{"compound": "ordered K0.5Na0.5LiSe", "space_group": "P4mm, tetragonal", "method": "PET-MAD-S 1.6 (machine-learned potential)", "modulus of rigidity (Hill average) [GPa]": 13.04, "VRH-averaged elastic modulus E [GPa]": 33.45, "stiffness matrix element C11 [GPa]": 55.18, "stiffness matrix element C12 [GPa]": 8.30, "stiffness matrix element C13 [GPa]": 19.80, "stiffness matrix element C33 [GPa]": 29.64}
{"compound": "KIF6", "space_group": "R-3", "method": "PET-MAD-S 1.6 (machine-learned potential)", "modulus of rigidity (Hill average) [GPa]": 11.40, "VRH-averaged elastic modulus E [GPa]": 28.68, "stiffness matrix element C11 [GPa]": 42.24, "stiffness matrix element C12 [GPa]": 13.70, "stiffness matrix element C13 [GPa]": 5.87, "stiffness matrix element C33 [GPa]": 42.97}
{"compound": "GdSbO4", "space_group": "P2/c, monoclinic", "method": "CHGNet 0.3.0 (machine-learned potential)", "modulus of rigidity (Hill average) [GPa]": 46.92, "VRH-averaged elastic modulus E [GPa]": 125.3, "polycrystalline Poisson's ratio ν (Hill average)": 0.336, "isotropic aggregate V_P [km s⁻¹]": 5.237, "polycrystalline transverse sound velocity [km s⁻¹]": 2.606, "Debye temperature from elastic constants [K]": 363.5}
{"compound": "Zn2Hg4TeSe5", "space_group": "Cm, monoclinic", "method": "SevenNet-0 (machine-learned potential)", "modulus of rigidity (Hill average) [GPa]": 11.56, "VRH-averaged elastic modulus E [GPa]": 31.82, "maximum zone-centre phonon frequency ω_max of the modelled cell [1/cm]": 178.4, "polycrystalline Poisson's ratio ν (Hill average)": 0.377, "isotropic aggregate V_P [km s⁻¹]": 2.917, "polycrystalline transverse sound velocity [km s⁻¹]": 1.297}